First-principles data

the reaction Ru(EtCp)2* → Ru(cyclo[C(CHCH3)CHCHCHCH])(EtCp)* + H* on Ru(0001) precovered with 10.1 H per nm², 1.59 nm² cell | rev-vdW-DF2 (remark: the search may have missed a lower arrangement of the layer) | r(C···H) of the scissile bond in the transition structure: 1.45 Å | absolute value of the transition-state imaginary frequency, frozen slab: 854 cm-1 | net adsorbate charge at the transition state from Bader analysis: -0.04 e | ΔE_ZPE‡ for the forward reaction: -0.14 eV
the reaction CH3C* → CH2C* + H* on Co(0001) | rev-vdW-DF2 | r(C···H) of the scissile bond in the transition structure: 1.57 Å | absolute value of the transition-state imaginary frequency, frozen slab: 917 cm-1 | net adsorbate charge at the transition state from Bader analysis: -0.55 e | ΔE_ZPE‡ for the forward reaction: -0.13 eV
step in which adsorbed CH2CHCO and adsorbed O react to give adsorbed CHCHCO and adsorbed OH on Rh(111) | rev-vdW-DF2 | r(C···H) of the scissile bond in the transition structure: 1.38 Å | r(H···O) of the newly forming bond in the transition structure: 1.30 Å | absolute value of the transition-state imaginary frequency, frozen slab: 1635 cm-1 | net adsorbate charge at the transition state from Bader analysis: -1.07 e | ΔE_ZPE‡ for the forward reaction: -0.17 eV
CHCCHCC* → CCCHCC* + H* on Al/Co-terminated CoAl(110) | rev-vdW-DF2 | r(C···H) of the scissile bond in the transition structure: 1.60 Å | absolute value of the transition-state imaginary frequency, frozen slab: 778 cm-1 | net adsorbate charge at the transition state from Bader analysis: -2.31 e | ΔE_ZPE‡ for the forward reaction: -0.15 eV